formula	space group	case	method	average DOS within approximately ±0.2 eV of the Fermi level [states/eV per atom]	degree of spin polarisation around EF [%]	highest spin moment of any atom [Bohr magnetons]
MnCrNb2 (110)	Fm-3m	10.8 Å thick film	r2SCAN+rVV10	0.669	-38.24	3.189